DFT results

[transition-state theory on r2SCAN+rVV10 (no better than guessing on published processes)] clean Cu(111) versus hydroxylated monoclinic ZrO2(-111) with bridging OH at 4.5 per nm², initial uptake of (cyclopentadienyl)tris(dimethylamido)hafnium with no inhibitor, precursor supplied at 10 Pa (remark: this method missed its lab check on sticking probabilities; first steps on ideal surfaces, not a film's selectivity; this approach missed its lab check on selectivity; uptake on Cu(111) may be too high): log10(R_Cu(111)/R_ZrO2) for uptake at 150 °C = 0.0, log10(R_Cu(111)/R_ZrO2) for uptake at 250 °C = -0.1, log10(R_Cu(111)/R_ZrO2) for uptake at 350 °C = -0.4